Computed values

r2SCAN+SOC predicts that Ba2AuSi (R3m) has a density of states within about 0.2 eV of the Fermi level of 0.657 states/eV per atom and a mean Fermi velocity of 3.460 10⁵ m/s.